Computed values

[DFT (PBEsol)] Cu5AuAgIn5 in Cm: calculated density = 9.145 g/cm³, average distance from each atom to its closest neighbor = 2.642 Å, a = 9.119 Å, b lattice parameter = 5.305 Å, lattice parameter c = 8.983 Å, β (conventional cell) = 90.08 degrees
[HLE17] Mg2In3MnS8 in No. 166, pressurized to 1 GPa: electronic density of states near the Fermi level (within about 0.4 eV) = 0.162 states/eV per atom, spin polarization around the Fermi energy = 95.03 %, maximum local spin moment = 4.219 Bohr magnetons
[DFT (PBEsol)] MnFeIr2Co2In2 in No. 23: formation energy per atom = 0.05 eV per atom
[WC] Rh3Ga in No. 225 (remark: doubtful): formation energy per atom = -0.15 eV per atom
[hybrid DFT (HSE06)] SnTiCl6 in No. 225: theoretical bandgap = 2.53 eV
[DFT (PBEsol)] Pb2SnSTe2 in No. 139, pressurized to 1.5 GPa: theoretical bandgap = 0.00 eV
[DFT (r2SCAN)] CuAuSn in I4/mmm: a = 4.120 Å, lattice parameter c = 12.79 Å, calculated density = 11.60 g/cm³, average distance from each atom to its closest neighbor = 2.685 Å, distance from gold to the closest atom in its first coordination shell = 2.655 Å, distance from Au to its farthest first-shell neighbor = 2.929 Å
[DFT (PBEsol)] A15 Ta3Sn, pressurized to 4 GPa: electronic density of states near the Fermi level (within about 0.2 eV) = 1.151 states/eV per atom
[DFT (PBEsol)] Ca2ZrSnO6 in No. 25: calculated density = 4.705 g/cm³, average distance from each atom to its closest neighbor = 2.070 Å, a = 4.062 Å, b lattice parameter = 5.682 Å, lattice parameter c = 5.904 Å, average distance from the Ca site to its first coordination shell = 2.473 Å
[hybrid DFT (HSE06)] LaPtSbO6 in No. 149 (remark: doubtful: it includes the strain energy of another functional's geometry): formation energy per atom = -1.88 eV per atom
[r²SCAN+rVV10] RhCo3 in No. 187, uniaxial [0001] strain of -1%: electronic density of states near the Fermi level (within about 0.2 eV) = 0.770 states/eV per atom, mean carrier speed at the Fermi energy = 3.877 10⁵ m/s, spin polarization around the Fermi energy = -59.61 %, maximum local spin moment = 1.913 Bohr magnetons
[rev-vdW-DF2] NbWS4 in P2/m: index of refraction at 193 nm = 1.962, extinction coefficient at 193 nm = 2.263, min. optical phonon freq. at Γ (imag. as negative) = 78.03 cm^-1
[DFT-LDA] Al2Se5 in No. 12: average electron effective mass = 0.24 m₀
[SG4] H8TiP2F6 in No. 164 (remark: doubtful: it includes the strain energy of another functional's geometry): formation energy per atom = -1.34 eV per atom
[vdW-DF-C09] MgLaNi2Ga2 in P-3m1, +0.8% biaxial strain in the (0001) plane: theoretical bandgap = 0.00 eV
[DFT-LDA] HfMnPd6 in No. 123: bulk modulus K = 210 GPa